DFT results

r2SCAN+U predicts that Zn3MnO4 (Pmn21) has a cell volume per atom of 12.2 Å^3/atom.